Simulation summary

When the (10-10) surface plane of trigonal V6C2N (space group P-31m) (V2N termination above V2C) is calculated with r²SCAN, the work function φ is 3.55 eV.

When the (101) surface plane of tetragonal UCu2Si2 (space group I4/mmm) (U termination above Cu) is calculated with r²SCAN, the work function φ is 2.46 eV.

When the (10-113) surface of Ba4Sr8Ca (space group R-3m) (ending in Ba4Sr8Ca over Ba4Sr8Ca) is calculated with r²SCAN, the work function φ is 2.49 eV.

When the (110) surface of BaPd2P4 (space group I4/mmm) (ending in 2 P over 2 Pd) is calculated with r²SCAN, the work function φ is 5.29 eV.

We ran r²SCAN on the (100) surface plane of orthorhombic Mo2N (space group Pbcn) (half a layer of N termination above 2 Mo) and found that its work function φ is 5.01 eV. Experimentally, Mo2N (phase not stated) has a work function of 5.33 eV.

We ran r²SCAN on the (101) surface plane of tetragonal RhAsO4 (space group I41md) (As termination above O) and found that its work function φ is 5.15 eV.

We ran r²SCAN on the (0001) surface plane of trigonal NiAuBi2 (space group P-3m1) (half a layer of Au termination above Bi) and found that its work function φ is 4.44 eV.

We ran r²SCAN on the (10-12) surface plane of hexagonal SmAuGe (space group P63mc) (half a layer of Au termination above Ge and 2 Sm) and found that its work function φ is 3.37 eV.

We ran r²SCAN on the (110) surface plane of tetragonal Er2Pd2In (space group P4/mbm) (Er termination above 2 In) and found that its work function φ is 3.53 eV.

We ran r²SCAN on the (0001) surface plane of V2CAs MAX phase (As termination above V) and found that its work function φ is 5.53 eV.

When the (0001) surface plane of hexagonal TmAgSi (space group P-62m) (Tm3Si termination above Ag3Si2) is calculated with r²SCAN, the work function φ is 3.84 eV.

When the (10-11) surface plane of rhombohedral CaSc3(BO3)4 (space group R32) (O termination above O and B) is calculated with r²SCAN, the work function φ is 6.48 eV.

We ran r²SCAN on the (10-14) surface plane of rhombohedral NaYbS2 (space group R-3m) (S termination above NaYb) and found that its work function φ is 5.21 eV.

We ran r²SCAN on the (11-20) surface plane of hexagonal ScIr3B4 (space group P63/m) (half a layer of B termination above Ir) and found that its work function φ is 4.81 eV.

When the (10-11) surface plane of hexagonal TiW2AlC2 (space group P63/mmc) (Al (out of AlC) termination above W, W, C (out of AlC), Ti, C, AlC and W) is calculated with r²SCAN, the work function φ is 4.04 eV.

When the (001) surface plane of monoclinic Sn5Te6 (space group C2/m) (2 Sn termination above 3 Te) is calculated with r2SCAN+rVV10, the work function φ is 4.11 eV.

When the (001) surface plane of tetragonal Ni2Pd5 (space group I4/mmm) (Pd termination above Pd and Ni) is calculated with r²SCAN, the work function φ is 5.11 eV.

We ran r²SCAN on the (001) surface plane of orthorhombic Ir2Zn2B (space group Cmcm) (Zn termination above IrZnB) and found that its work function φ is 4.63 eV.

When the (100) surface plane of tetragonal Co3Ga2Al (space group P4/mmm) (3 Co termination above Ga2Al) is calculated with r²SCAN, the work function φ is 4.40 eV.

When the (103) surface plane of tetragonal NdRu2Ge2 (space group I4/mmm) (Ru termination above Ge) is calculated with r²SCAN, the work function φ is 4.12 eV.

When the (100) surface plane of cubic Na (space group Im-3m) (Na termination above Na) is calculated with r²SCAN, the work function φ is 2.66 eV. In experiments on Na (Im-3m), the work function is 2.8 eV (photoelectric effect).

We ran r²SCAN on the (110) surface of Cr3Si (space group Pm-3n) (ending in Cr over Cr and Cr) and found that its work function φ is 4.05 eV. Measurements on Cr3Si (phase not stated) find a work function of 3.23 eV (1400 K, thermionic emission).

We ran r²SCAN on the (010) surface of Y3Mg2Au3In (space group Amm2) (ending in half a plane of Mg over Au) and found that its work function φ is 3.60 eV.

We ran r²SCAN on the (001) surface plane of tetragonal UMn2Ge2 (space group I4/mmm) (U termination above Ge) and found that its work function φ is 2.88 eV.